DFT results

formula  symmetry  system  theory  remark  result  experiment
NiCuAl  Imma  at 4.5 GPa  rVV10  -  volume 13 Å³ per atom  -
CdGeTeO6  P312, #149  -  r2SCAN meta-GGA  -  mean electron mass 0.28 electron masses  -
TaMoB  Cmcm, #63  -  GGA-PBEsol  -  volume 13 Å³ per atom  -
WPd2Ni2  C2/m, #12  -  OFR2  -  density of states within about 0.2 eV of the Fermi level 0.809 states/eV per atom  -
Cs2PuCl6  P-3m1  -  PBEsol+SOC  -  largest spin moment on one atom 3.830 μB; largest orbital moment on one atom, in size 3.130 μB  -
Mn3Ga  Pmm2, #25  -  HSE12s  -  theoretical band gap 0.0 eV  Mn3Ga (tetragonal DO22, I4/mmm): band gap 0 eV (a metal, no gap)
Zr5Tl  Amm2  -  r2SCAN meta-GGA  -  volume 23 Å³ per atom  -
PbInAlF6  P312, #149  -  vdW-DF-C09  without LO-TO splitting  top optical phonon 539 cm⁻¹  -
Al8Ge  I4/mmm  -  GGA-PBEsol  without LO-TO splitting  top optical phonon 285 cm⁻¹  -
NiAu3InBi  P3m1, #156  -  DFT-LDA  -  density of states within about 0.2 eV of the Fermi level 0.376 states/eV per atom  -
Sn2As2Se5  P-3m1, #164  14% unlike-species pairs, P-3m1 ordering  r2SCAN+rVV10  -  density 5.663 g/cm³; mean distance to the nearest neighbour 2.705 Å; lattice constant a 3.909 Å; lattice constant c 34.67 Å  -
Zn3CdGa2N2O4  P1, #1  -  HSE06 hybrid DFT  -  theoretical smallest direct gap 2.192 eV  -
Sc4AsS4  C2/m, #12  -  r2SCAN+D3(BJ)-ATM  -  theoretical band gap 0.0 eV  -
La4IrRh3Au2  Cm, #8  uniaxial strain ε = +1.5% along [100]  HSE06 hybrid DFT  -  density of states within about 0.2 eV of the Fermi level 0.430 states/eV per atom; energy relative to the unstrained cell 1.093 meV/atom; uniaxial stress, positive in tension 0.934 GPa  -
Ti2Co3Al2  R3m, #160  -  EAM (force field)  doubtful: it relaxed to a cell whose proportions differ from the given one's by over 8%  shear modulus (Hill average) 46.05 GPa; Young's modulus (Hill average) 121.8 GPa; elastic constant C11 193.4 GPa; elastic constant C12 85.28 GPa; elastic constant C13 68.28 GPa; elastic constant C33 195.9 GPa  -
Re3Pt12Ni  P4/mmm  -  PET-OMat-S (machine-learned potential)  -  volume 15 Å³ per atom  -